formula  symmetry  system  functional  result
alpha-Al2O3  R-3c, No. 167  Mg-on-Al substitution complexed with a Si-on-Al substitution (MgAl–SiAl), charge +1, spin 1/2, about C1 symmetry, nucleus: Al with 6 O at 1.83 to 1.98 Å, 1.87 Å from the atom with the most spin  HSE06  quadrupole coupling eQVzz/h of ²⁷Al -2.31 MHz; field-gradient asymmetry η 0.37; net spin on the atom (in its Voronoi cell) -0.009 electrons; net s spin on the atom (in its PAW sphere) -0.003 electrons; net p spin on the atom (in its PAW sphere) -0.005 electrons; net d spin on the atom (in its PAW sphere) -0.002 electrons
wurtzite AlN  -  Zr-on-Al substitution (ZrAl), charge 0, spin 1/2, about Cs symmetry, nucleus: Al with 4 N at 1.85 to 1.90 Å, 3.25 Å from the atom with the most spin, mean of 2 alike  PBEsol on HSE06 geometries  quadrupole coupling eQVzz/h of ²⁷Al 2.30 MHz; net spin on the atom (in its Voronoi cell) 0.012 electrons